Computed values

Ba2Mg3F10 (space group C2/m) by r²SCAN → heat of formation -4.0 eV/atom